DFT results

1. ε-Bi2O3 (space group Pccn), -1% biaxial strain in the (100) plane: PBE+D3 energy relative to the unstrained structure 0.951 meV atom⁻¹, average in-plane stress (tensile positive) -0.837 GPa
2. monoclinic Ge1 Ni1 Ru1 Si1 (space group P2$_{1}$/m), under biaxial strain of +1.5% in the (010) plane: PET-OMat-S (machine-learned potential) energy relative to the unstrained structure 4.898 meV atom⁻¹, average in-plane stress (tensile positive) 3.917 GPa